DFT results

Within DFT-r2SCAN, tetragonal Pt-Ni-Cu compound Pt3Ni4Cu (No. 139) (at 15 gigapascals) (remark: doubtful) is found to have a volume of 12 Å³ per atom. monoclinic C6HI2N3O6 (No. 5) was studied in HSE06+D3 (remark: doubtful), where its hole mass (harmonic mean over directions) equals 4.803 m_e. tetragonal As1 Ca2 P1 Pb1 Sn1 (No. 99) (+3% equibiaxial strain in (001)) was studied in HISS, where its calculated band gap equals 0.0 eV. monoclinic tin platinum oxide (SnPtO4) (No. 10) was studied in SevenNet-l3i5 (machine-learned potential) (remark: doubtful), where its shear modulus (Hill average) equals 83.83 GPa, its Young's modulus (Hill average) equals 220.6 GPa, its Poisson's ratio (Hill average) equals 0.315, its longitudinal speed of sound in a polycrystal equals 5.981 km/s, its transverse speed of sound in a polycrystal equals 3.106 km/s and its elastic Debye temperature equals 451.6 K. Within r2SCAN+rVV10, ScCoBC (Pm) (Pm order with 100% unlike pairs) is found to have a formation energy of -0.4 eV per atom. Within DFT-r2SCAN, VCuCd2 (P4/mmm) (remark: not the ground state; doubtful) is found to have an elastic constant C44 of 51.52 GPa, a Poisson's ratio (Hill average) of 0.330, a longitudinal speed of sound in a polycrystal of 4.041 km/s, a transverse speed of sound in a polycrystal of 2.036 km/s and an elastic Debye temperature of 262.8 K. tetragonal potassium scandium niobium oxide (KScNb2O6) (No. 121) was studied in SevenNet-l3i5 (machine-learned potential), where its formation energy equals -2.5 eV per atom. tetragonal Ti-Fe-Pt compound Ti3Fe2Pt (No. 123) was studied in PET-OMat-S (machine-learned potential), where its elastic constant C44 equals 54.41 GPa, its Poisson's ratio (Hill average) equals 0.338, its longitudinal speed of sound in a polycrystal equals 5.478 km/s, its transverse speed of sound in a polycrystal equals 2.708 km/s and its elastic Debye temperature equals 376.9 K. Within r2SCAN+D3(BJ), orthorhombic Ge1 N4 O2 Sn1 Ti8 (No. 44) (-3.6% equibiaxial strain in (001)) is found to have a density of states within about 0.4 eV of the Fermi level of 0.473 states/eV per atom. triclinic C10H14N4O3 (No. 2) was studied in rVV10, where its lattice constant a equals 4.693 Å, its lattice constant b equals 8.550 Å, its lattice constant c equals 14.69 Å, its density equals 1.385 g/cm³, its mean distance to the nearest neighbour equals 1.104 Å and its shortest distance from H to its first shell of neighbours equals 0.975 Å. Al5As4Sb (I-4) was studied in PET-OMAD-S (machine-learned potential), where its formation energy equals -0.4 eV per atom. Within B1WC, monoclinic C6H4N2O (No. 14) is found to have a calculated band gap of 3.6 eV. Within PBEsol+SOC, hexagonal titanium ruthenium arsenide (TiRuAs) (No. 189) is found to have a density of states within about 0.2 eV of the Fermi level of 0.771 states/eV per atom. Within SevenNet-l3i5 (machine-learned potential), tetragonal copper zinc gallium telluride (Cu2ZnGaTe4) (No. 82) (under uniaxial strain of +1% in the [100] direction) is found to have a volume of 28 Å³ per atom. monoclinic barium strontium titanium oxide (Ba2SrTi3O9) (No. 8) was studied in rigid-ion Morse (force field) (remark: doubtful), where its shear modulus (Hill average) equals 89.28 GPa, its Young's modulus (Hill average) equals 226.8 GPa, its Poisson's ratio (Hill average) equals 0.270, its longitudinal speed of sound in a polycrystal equals 7.040 km/s, its transverse speed of sound in a polycrystal equals 3.950 km/s and its elastic Debye temperature equals 562.8 K. cubic Fe1 In4 Mn4 Ni4 Ru3 (No. 215) was studied in MACE-MPA-0 (machine-learned potential), where its lowest optical phonon at the zone centre (negative if imaginary) equals 55.23 cm⁻¹.